Simulation summary

Task: estimate the vdW-DF result for copper incorporated on the zinc sublattice (site 3 of 4) in orthorhombic MgZn<sub>2</sub>O<sub>3</sub> (Amm2) (1-in-8 replacement) (remark: doubtful: it includes the strain energy of another functional's geometry).
Answer: substitutional energy 2.35 eV

Task: estimate the r2SCAN result for a neutral Se vacancy (site 1 of 4) in RbTi5Se8 (C2/m) (28-atom cell).
Answer: N(E) within ~0.4 eV of E<sub>F</sub> 0.733 states/eV per atom

Q: What does PBEsol give for a neutral In vacancy in Sr5InGe2 (Fmmm) (32-atom cell)?
A: The N(E) within ~0.4 eV of E<sub>F</sub> is 0.699 states/eV per atom.

Task: estimate the r2SCAN result for tetragonal Mn<sub>2</sub>FeCo(100) (I-4m2) (6.9 Å thick layer).
Answer: theoretical band gap E<sub>g</sub> 0.00 eV

Task: estimate the HSE06 result for hexagonal VSn(10-10) (P6/mmm) (12.5 Å thick layer).
Answer: theoretical band gap E<sub>g</sub> 0.00 eV

Task: estimate the HSE06 result for hexagonal ScRuSi(10-10) (5.9 Å thick layer).
Answer: N(E) within ~0.2 eV of E<sub>F</sub> 0.510 states/eV per atom

Q: What does HISS give for a neutral arsenic vacancy defect in orthorhombic InGa<sub>2</sub>N<sub>2</sub>As (Imm2) (supercell of 30 atoms)?
A: The N(E) within ~0.4 eV of E<sub>F</sub> is 0.092 states/eV per atom.

Task: estimate the HSE06 result for a neutral indium antisite on the arsenic site (site 1 of 2) in orthorhombic In<sub>4</sub>NAs<sub>3</sub> (Amm2) (pure-element reservoirs, 32-atom supercell) (remark: doubtful: it includes the strain energy of another functional's geometry).
Answer: formation energy E<sub>f</sub> 1.87 eV

Task: estimate the r2SCAN result for orthorhombic Sr<sub>2</sub>AuZn<sub>3</sub> (Fmmm).
Answer: N(E) within ~0.4 eV of E<sub>F</sub> 0.591 states/eV per atom

Q: What does HSE06+D3 give for In4S2Se3Te (Pm)?
A: The average layer spacing d<sub>avg</sub> is 9.847 angstrom.

Task: estimate the HLE16 result for kesterite-type copper zinc tin sulphide.
Answer: theoretical maximum gap around the Fermi energy 1.069 eV and theoretical energy separation between the highest filled and lowest empty states 1.069 eV

Q: What does PBEsol give for cobalt incorporated on the ruthenium sublattice in tetragonal RuRhNi<sub>2</sub>Al<sub>4</sub> (P4/mmm) (1-in-4 replacement) (remark: doubtful)?
A: The net spin magnetic moment per cell is 1.097 Bohr magnetons.

Q: What does r2SCAN give for a neutral carbon interstitial in monoclinic Ca<sub>3</sub>Pt<sub>2</sub>Ge<sub>3</sub> (P2<sub>1</sub>/m) (pure-element reservoirs, 32-atom supercell)?
A: The formation energy E<sub>f</sub> is 2.64 eV.

Task: estimate the r2SCAN+SOC result for the (010) surface of Ti3Pt2PdZn2Al (Amm2) (19.3 Å film).
Answer: N(E) within ~0.2 eV of E<sub>F</sub> 0.728 states/eV per atom

Q: What does MACE-MPA-0 (machine-learned potential) give for orthorhombic BaCaCdAs<sub>2</sub>(100) (Cmc2<sub>1</sub>) (4.4 Å thick layer)?
A: The surface energy is 0.66 J m-2.

Q: What does HSE06 give for Zn substituting for In in InGa5P3As3 (P3m1) (1 in 4) (remark: doubtful)?
A: The net spin magnetic moment per cell is 0.000 Bohr magnetons and the maximum atom-resolved spin moment is 0.000 Bohr magnetons.

Task: estimate the PBEsol result for triclinic Li<sub>4</sub>SnPbI<sub>8</sub> (P-1).
Answer: formation energy per atom -1.10 eV per atom

Task: estimate the HSE06 result for the (001) facet of orthorhombic InBr<sub>2</sub> (indium(II) bromide) (Pnna) (5.2 Å thick layer).
Answer: theoretical min. direct gap 3.942 eV

Q: What does r2SCAN give for a neutral hydrogen interstitial in tetragonal Ni<sub>6</sub>AuCu<sub>2</sub>Sn<sub>3</sub> (I4/mmm) (pure-element reservoirs, 24-atom supercell)?
A: The formation energy E<sub>f</sub> is 0.53 eV.

Q: What does LAK give for orthorhombic YSc<sub>3</sub>O<sub>6</sub> (Pmn2<sub>1</sub>) (remark: doubtful: it includes the strain energy of another functional's geometry)?
A: The formation energy per atom is -3.69 eV per atom.

Q: What does HSE06 give for the (010) facet of orthorhombic SnS (stannous sulfide) (P2<sub>1</sub>2<sub>1</sub>2<sub>1</sub>) (8.9 Å thick layer)?
A: The theoretical min. direct gap is 1.661 eV.
In experiments on bulk SnS (α, orthorhombic), the smallest direct gap is 1.3 eV.

Q: What does HSE06 give for orthorhombic Ta<sub>2</sub>Ge(100) (Pnma) (13.6 Å thick layer) (remark: doubtful: it includes the strain energy of another functional's geometry)?
A: The surface energy is 3.24 J m-2.

Q: What does PET-OMat-S (machine-learned potential) give for orthorhombic Sr<sub>5</sub>Ca(010) (Pmmn) (12.5 Å thick layer)?
A: The surface energy is 0.34 J m-2.

Task: estimate the PBEsol result for Y4Al5Zn (Amm2).
Answer: N(E) within ~0.4 eV of E<sub>F</sub> 0.695 states/eV per atom and energy of mixing ΔE<sub>mix</sub> (reference states: Y<sub>2</sub>Al<sub>3</sub> and Y<sub>2</sub>Zn<sub>3</sub>, both in space group Cmcm) -4.384 meV per atom